| formula | symmetry | method | unscreened plasma frequency [eV] | rms electron group velocity at EF [×10⁵ m/s] | ρ0 × λ [×10⁻¹⁶ Ω m²] | ωp,min [eV] | highest plasma frequency ωp in any direction [eV] | resistivity × MFP along the best axis [×10⁻¹⁶ Ω m²] |
|---|---|---|---|---|---|---|---|---|
| tetragonal Ba2GaSr | No. 123 | DFT (r2SCAN) | 2.31 | 4.03 | 40.7 | 0.52 | 2.81 | 27.7 |
| monoclinic C2La4S | No. 12 | r2SCAN+rVV10 | 2.52 | 4.24 | 35.1 | 1.24 | 3.22 | 22.2 |
| Sr3Mg2 | R-3c | DFT (r2SCAN) | 2.72 | 3.83 | 29.5 | 2.22 | 3.52 | 20.0 |
| orthorhombic AuTi5Zn4 | No. 47 | DFT (r2SCAN) | 3.40 | 3.74 | 17.3 | 2.96 | 3.99 | 12.5 |
| tetragonal AlGaSr6 | No. 139 | DFT (r2SCAN) | 2.46 | 5.46 | 48.5 | 0.54 | 2.99 | 33.4 |
| rhombohedral Ba2Cu2Mg | No. 166 | r2SCAN+rVV10 | 2.85 | 3.58 | 25.2 | 2.37 | 3.06 | 22.8 |
| BaSr5 | C2/m | DFT (r2SCAN) | 0.76 | 2.23 | 210 | 0.39 | 0.95 | 146 |
| monoclinic Ba6P2Pt | No. 12 | r2SCAN+rVV10 | 1.08 | 2.71 | 120 | 0.75 | 1.35 | 74.8 |
| rhombohedral Co7Lu2 | No. 166 | DFT (r2SCAN) | 3.26 | 2.69 | 16.1 | 3.16 | 3.45 | 15.8 |
| tetragonal AgCa4Zn2 | No. 139 | DFT (r2SCAN) | 4.03 | 5.25 | 17.8 | 3.88 | 4.32 | 16.8 |
| Sr2Ca | Cm | DFT (r2SCAN) | 0.93 | 2.36 | 155 | 0.92 | 0.95 | 147 |
| monoclinic AgCa5 | No. 12 | DFT (r2SCAN) | 2.71 | 3.63 | 29.0 | 2.42 | 2.85 | 24.9 |
| CsHgN | C2/m | r2SCAN+rVV10 | 2.69 | 4.03 | 33.1 | 0.56 | 3.33 | 22.5 |
| tetragonal Mn2Ti3V | No. 123 | DFT (r2SCAN) | 3.60 | 2.67 | 11.1 | 2.26 | 4.11 | 8.58 |
| orthorhombic GaNY3 | No. 63 | DFT (r2SCAN) | 2.21 | 3.31 | 41.9 | 0.77 | 3.62 | 17.9 |
| monoclinic LaNb4S8 | No. 12 | DFT (r2SCAN) | 0.53 | 1.28 | 283 | 0.14 | 0.65 | 170 |